First-principles data

With r²SCAN+rVV10, we obtain for a Tl₂GeTe₄(101) slab (Pnma) a surface energy of 0.29 J/m2.
Calculations on a Ta₂W₃Si₁₀(001) slab (C2/m) with r2SCAN meta-GGA yield a surface energy of 2.28 J/m2.
With r²SCAN+U, we obtain for a Ni₂Cr₂Ti₂O₉(10-14) slab (P-3c1) a surface energy of 1.68 J/m2.
Calculations on a NbNOF₆(01-12) slab (R3) with r²SCAN+rVV10 yield a surface energy of 0.11 J/m2.
With r2SCAN meta-GGA, we obtain for the (201) surface of Ta5Nb4Ni28 (C2/m) (no spin) a surface energy of 2.88 J/m2.
Calculations on the (021) surface of KV4O10F (Cm) with r2SCAN meta-GGA yield a surface energy of 0.29 J/m2.
Calculations on a (102) slab of cadmium silicon diarsenide (CdSiAs₂) (P-42c) with r²SCAN+rVV10 (remark: may be polar) yield a surface energy of 0.72 J/m2.
With r²SCAN+rVV10, we obtain for the (110) surface of TiBi4 (P4/mcc) a surface energy of 0.43 J/m2.
Calculations on the (114) surface of Pt12Ga3Sb (P4/mmm) with r2SCAN meta-GGA yield a surface energy of 1.53 J/m2.
With r2SCAN meta-GGA, we obtain for a K₄Dy₃BiSe₈(0001) slab (R-3m) a surface energy of 0.51 J/m2.
With r²SCAN+rVV10, we obtain for a (211) slab of trifluoramine (NF₃) (I-43m) a surface energy of 0.05 J/m2.
Calculations on an Ag₂Mg₅Cd₃I₁₈(10-12) slab (P321) with r²SCAN+rVV10 (remark: perhaps lowered by a distortion) yield a surface energy of 0.16 J/m2.